DFT results

We ran r2SCAN+rVV10 on the 7-cation-layer free-standing (0001) slab of hexagonal wurtzite GaN (P63mc) (2×2 cell, with 3 × (OH⁻ added on the positive face and H⁺ added on the negative face), doped with 1 Sc for Ga per 35 Å² cell, dopants in the outermost cation layer at the polarization's negative face) (remark: not checked against measurements; sensitive to the arrangement of H) and found that its change on doping in the vacuum-level step (polarization's positive face minus polarization's negative face) is -0.06 eV.

We ran LDA on r2SCAN+rVV10 geometries on an isolated slab with 6 metal-atom layers built from bulk P21/c Hf0.5Zr0.5O2 in the (001) orientation (Hf and Zr in alternate planes, 2×1 cell, bare, doped with 1 Zn for Hf and 1 O vacancy per 53 Å² cell, dopants in the middle layers) (remark: not checked against measurements; its sign can depend on which middle layer the dopants took) and found that its change on doping in the vacuum-level step (face with the higher vacuum level before doping minus face with the lower vacuum level before doping) is 0.23 eV.

When a slab model of the tetragonal Hf0.5Zr0.5O2 (101) surface (P42/nmc, free-standing, 6 cation layers) (indexed on a 3.6 × 3.6 × 5.2 Å cell, Hf and Zr in alternate planes, with 2 H2O taken up on each face, doped with 2 Y for Hf and 1 O vacancy per 45 Å² cell, dopants in the second cation layer at the face with the higher vacuum level before doping) is calculated with LDA on r2SCAN+rVV10 geometries (remark: not checked against measurements; sensitive to the arrangement of H), the change on doping in the vacuum-level step (face with the higher vacuum level before doping minus face with the lower vacuum level before doping) is 0.42 eV.

We ran PBEsol on r2SCAN+rVV10 geometries on an unsupported 6-cation-layer (111) slab cleaved from ferroelectric o-HfO2 (Pca21) (polar axis c, with 1 × (OH⁻ added on the positive face and H⁺ added on the negative face), doped with 1 Si for Hf per 45 Å² cell, dopants in the outermost cation layer at the polarization's negative face) (remark: not checked against measurements; includes a lasting rearrangement of the host; sensitive to the arrangement of H) and found that its change on doping in the vacuum-level step (polarization's positive face minus polarization's negative face) is -0.87 eV.

We ran LDA on r2SCAN+rVV10 geometries on a free-standing (001) film of 6 cation layers cut from polar orthorhombic (Pca21) HfO2 (polar axis c, 1×2 cell, with 2 × (OH⁻ added on the positive face and H⁺ added on the negative face), doped with 2 N for O and 1 O vacancy per 52 Å² cell, dopants in the outermost cation layer at the polarization's negative face) (remark: not checked against measurements; sensitive to the arrangement of H) and found that its change on doping in the vacuum-level step (polarization's positive face minus polarization's negative face) is -1.15 eV.